Computed values

The reaction Si-Si + NH3 → Si-NH2 + H-Si of one molecule with one Si-Si bond in silicon-rich hydrogenated amorphous silicon nitride (SiN:H) with 13% H (modelled as Si52N56H16) (at one 2.43 Å bond picked for a low transition state, with the attacked Si bonded to 3 N and 1 Si, and the leaving Si to 1 H, 2 N and 1 Si at angles of 106°, 110° and 117° to the bond) was studied in r2SCAN+rVV10 (remark: the glass is a bond-switching model; other bonds change too; the highest of 2 saddles; leaves out any barrier to the bond's final parting; a higher saddle may lie on the way), where its zero-point correction to the transition-state energy (relative to the free gas and the empty glass) equals -0.02 eV.